Calculated properties

| Compound | Symmetry | Theory | Result |
|---|---|---|---|
| BaScSe2F | P4/mmm, No. 123 | r²SCAN | Ba 5p orbital occupancy per atom 6.0; occupied Ba 5p band centre relative to the VBM -12.64 eV; Sc 3d orbital occupancy per atom 1.4; occupied Sc 3d band centre relative to the VBM -3.26 eV; Se 4p orbital occupancy per atom 5.1; occupied Se 4p band centre relative to the VBM -1.82 eV |
| Ca2Au3 | Cmcm | r²SCAN | Au 5d orbital occupancy per atom 9.8; EF-referenced center of mass of the occupied Au 5d partial DOS -4.57 eV |
| Ti3Pt2Zn | Pmma, No. 51 | r²SCAN | Ti 3d orbital occupancy per atom 3.0; EF-referenced center of mass of the occupied Ti 3d partial DOS -1.99 eV; Pt 5d orbital occupancy per atom 8.9; EF-referenced center of mass of the occupied Pt 5d partial DOS -4.27 eV; Zn 3d orbital occupancy per atom 9.9; EF-referenced center of mass of the occupied Zn 3d partial DOS -7.50 eV |
| Sr3ScIn12 | P4/mmm, No. 123 | r²SCAN | Sc 3d orbital occupancy per atom 1.9; EF-referenced center of mass of the occupied Sc 3d partial DOS -1.59 eV; In 5s orbital occupancy per atom 1.3; EF-referenced center of mass of the occupied In 5s partial DOS -5.04 eV; In 5p orbital occupancy per atom 2.1; EF-referenced center of mass of the occupied In 5p partial DOS -2.58 eV |
| LaMgAu2Zn | I-4m2 | r²SCAN | Zn 3d orbital occupancy per atom 10; EF-referenced center of mass of the occupied Zn 3d partial DOS -7.49 eV |
| GaPaCl5 | C2/c | r2SCAN+rVV10 | Cl 3p orbital occupancy per atom 5.3; occupied Cl 3p band centre relative to the VBM -4.05 eV |
| Zr5Ir2 | C2/c, No. 15 | r²SCAN | Zr 4d orbital occupancy per atom 3.0; EF-referenced center of mass of the occupied Zr 4d partial DOS -2.12 eV; Ir 5d orbital occupancy per atom 7.9; EF-referenced center of mass of the occupied Ir 5d partial DOS -3.55 eV |
| Ti10CoSnSb4 | I422 | r²SCAN | Sn 5p orbital occupancy per atom 3.3; EF-referenced center of mass of the occupied Sn 5p partial DOS -3.21 eV; Sb 5s orbital occupancy per atom 1.5; EF-referenced center of mass of the occupied Sb 5s partial DOS -10.41 eV; Sb 5p orbital occupancy per atom 3.8; EF-referenced center of mass of the occupied Sb 5p partial DOS -3.80 eV |
| CsRbNaAs | P-3m1 | r2SCAN+rVV10 | As 4p orbital occupancy per atom 4.8; occupied As 4p band centre relative to the VBM -0.36 eV |
| Sr2InBi5 | I4/mmm, No. 139 | r2SCAN+rVV10 | In 5s orbital occupancy per atom 1.6; EF-referenced center of mass of the occupied In 5s partial DOS -4.75 eV; In 5p orbital occupancy per atom 1.9; Bi 6s orbital occupancy per atom 1.9; EF-referenced center of mass of the occupied Bi 6s partial DOS -10.83 eV; Bi 6p orbital occupancy per atom 3.5 |
| Ba2ScMoO6 | I4/mmm, No. 139 | r2SCAN+U | O 2p orbital occupancy per atom 5.0; occupied O 2p band centre relative to the VBM -3.50 eV |
| WFeRhIr | I-4m2, No. 119 | r²SCAN | W 5d orbital occupancy per atom 4.9; EF-referenced center of mass of the occupied W 5d partial DOS -3.39 eV; Fe 3d orbital occupancy per atom 6.6; EF-referenced center of mass of the occupied Fe 3d partial DOS -3.01 eV; Rh 4d orbital occupancy per atom 8.2; EF-referenced center of mass of the occupied Rh 4d partial DOS -3.24 eV |
| Ni9ZnSi2 | P4/mmm | r²SCAN | Ni 3d orbital occupancy per atom 8.9; EF-referenced center of mass of the occupied Ni 3d partial DOS -2.11 eV; Zn 3d orbital occupancy per atom 10; EF-referenced center of mass of the occupied Zn 3d partial DOS -7.21 eV; Si 3p orbital occupancy per atom 3.0; EF-referenced center of mass of the occupied Si 3p partial DOS -5.09 eV |
| Ca2NiCu3Ge4 | P-4m2, No. 115 | r²SCAN | Ge 4p orbital occupancy per atom 3.4; EF-referenced center of mass of the occupied Ge 4p partial DOS -3.18 eV |
| CsKMnCl4 | P2_1/m, No. 11 | r2SCAN+U+rVV10 | Cl 3p orbital occupancy per atom 5.7; occupied Cl 3p band centre relative to the VBM -1.96 eV |
| Tl3Sc2InSe6 | C2/m, No. 12 | r2SCAN+rVV10 | In 5p orbital occupancy per atom 1.6; Se 4p orbital occupancy per atom 4.7; occupied Se 4p band centre relative to the VBM -2.93 eV |
| Y2Ag7Al3 | P2/m, No. 10 | r²SCAN | Y 4d orbital occupancy per atom 2.0; EF-referenced center of mass of the occupied Y 4d partial DOS -2.12 eV; Ag 4d orbital occupancy per atom 9.8; EF-referenced center of mass of the occupied Ag 4d partial DOS -5.36 eV; Al 3p orbital occupancy per atom 2.7; EF-referenced center of mass of the occupied Al 3p partial DOS -3.07 eV |
| La2Mg4IrPd | Amm2, No. 38 | r²SCAN | Pd 4d orbital occupancy per atom 9.5; EF-referenced center of mass of the occupied Pd 4d partial DOS -3.39 eV |
| IrGe2 | Pnnm | r²SCAN | Ir 5d orbital occupancy per atom 8.0; EF-referenced center of mass of the occupied Ir 5d partial DOS -3.03 eV; Ge 4s orbital occupancy per atom 1.5; EF-referenced center of mass of the occupied Ge 4s partial DOS -8.44 eV; Ge 4p orbital occupancy per atom 2.5; EF-referenced center of mass of the occupied Ge 4p partial DOS -3.61 eV |
| Ti(TeO3)2 | P2_1/c, No. 14 | r²SCAN | O 2p orbital occupancy per atom 5.0; occupied O 2p band centre relative to the VBM -2.35 eV |
| Mg6AgSn5 | Cmmm | r²SCAN | Ag 4d orbital occupancy per atom 9.9; EF-referenced center of mass of the occupied Ag 4d partial DOS -5.33 eV; Sn 5s orbital occupancy per atom 1.8; EF-referenced center of mass of the occupied Sn 5s partial DOS -7.25 eV; Sn 5p orbital occupancy per atom 3.5; EF-referenced center of mass of the occupied Sn 5p partial DOS -2.99 eV |
| LaCo2SnN | Cmcm, No. 63 | r²SCAN | La 5d orbital occupancy per atom 2.0; EF-referenced center of mass of the occupied La 5d partial DOS -2.93 eV; La 4f orbital occupancy per atom 0.2; EF-referenced center of mass of the occupied La 4f partial DOS -2.14 eV; Co 3d orbital occupancy per atom 7.7; EF-referenced center of mass of the occupied Co 3d partial DOS -2.25 eV |
| Sr2Pt3CuAl4 | P-4m2, No. 115 | r²SCAN | Pt 5d orbital occupancy per atom 9.2; EF-referenced center of mass of the occupied Pt 5d partial DOS -3.77 eV; Cu 3d orbital occupancy per atom 9.8; EF-referenced center of mass of the occupied Cu 3d partial DOS -3.37 eV; Al 3p orbital occupancy per atom 2.3; EF-referenced center of mass of the occupied Al 3p partial DOS -3.15 eV |
| C16H17ClN2O3 | P-1, No. 2 | r2SCAN+rVV10 | C 2p orbital occupancy per atom 2.7; occupied C 2p band centre relative to the VBM -5.73 eV; H 1s orbital occupancy per atom 0.6; occupied H 1s band centre relative to the VBM -6.54 eV; O 2p orbital occupancy per atom 4.6; occupied O 2p band centre relative to the VBM -4.66 eV |